Simulation summary

Calculations on NaLiCO₃ in P6̄ with r²SCAN shifted to the HSE06 gap yield an ordinary index no at 589 nm (E ⊥ c) of 1.58 and a nc(589 nm) of 1.42.
With r²SCAN, we obtain for GaAl₄ in I4/mmm a DOS at EF of 0.38 per eV per atom.
Calculations on CaRhAs2 in Cmcm with r²SCAN yield a n(Rh 4d) per atom summed over filled states of 8.4, a Rh 4d-band center vs. EF (occupied states) of -2.95 eV, a n(As 4s) per atom summed over filled states of 1.7, an As 4s-band center vs. EF (occupied states) of -11.40 eV, a n(As 4p) per atom summed over filled states of 3.8 and an As 4p-band center vs. EF (occupied states) of -3.64 eV.
Calculations on Mg₂Cd₂TeSe₃ in C2 with r²SCAN+rVV10 yield a bulk elastic modulus of 49 GPa.
Calculations on TaNb₂Mn in I4/mmm with r²SCAN yield an E_form of 0.04 eV per atom.
Calculations on Rb₃BaMg₂Cl₉ in P3̄m1 with r²SCAN+rVV10 yield a volume per atom of 29.5 A^3/atom.
Calculations on FeAsSe in P2/m with r²SCAN yield a magnetic polarization J of 0.002 T and a spin polarisation at the Fermi level of -19 %.
Calculations on TlV2Cl8 in C2/m with r²SCAN+U+rVV10 yield a resistivity–mean free path product along the worst axis of 709 ×10⁻¹⁶ Ω m² and a spin polarization P of the electric current of 100 %.
With r²SCAN, we obtain for Y₃MnAlS₇ in P6₃ a bulk elastic modulus of 63 GPa.
With r²SCAN+rVV10, we obtain for C₁₇H₁₃F₄NO in P1̄ an effective mass of holes in the a direction of 3.6 m0.
Calculations on La2Rh4GaSi3 in P-4m2 with r²SCAN yield an absorption cross section per particle volume (C_abs/V) for a small sphere immersed in water, 400 to 700 nm of 19 μm²/μm³ and an absorption cross section per particle volume (C_abs/V) for a small sphere immersed in water, 700 to 1350 nm of 6.0 μm²/μm³.
Calculations on SrGa₂NpBr₈ in P2/m with r²SCAN+rVV10 shifted to the HSE06 gap yield a calculated absorption threshold measured from the band-gap energy of 0.03 eV, a direct optical absorption onset E_onset at 10 μm⁻¹ of 1.66 eV, a direct optical absorption coefficient α at λ = 589 nm of 8.5 per μm and an ideal solar cell efficiency η (thickness L = 0.5 μm, direct absorption) of 29.2 %.
With r²SCAN+rVV10, we obtain for Sr₂TbPaS₆ in P2₁/c an electron DOS effective mass of 20 m0, a CB effective density of states at 300 K of 2.3e+21 per cm³, an energy separation between the two lowest conduction bands of 0.00 eV, an effective mass of holes of 2.4 m0, a density of states effective mass of holes of 6.0 m0 and an effective density of states in the valence band at 300 K of 3.7e+20 per cm³.
Calculations on BaCa₄Mg in P4/mmm with r²SCAN yield a net magnetic moment μ of 0.00 μ_B/atom.
Calculations on Cs₄UCl₇ in C2/m with HSE yield a calculated smallest valence-to-conduction band separation at the same k-point of 2.82 eV.
Calculations on Ca₂AgAu₄Al₃ in P4̄m2 with r²SCAN yield a DOS at EF of 0.41 per eV per atom.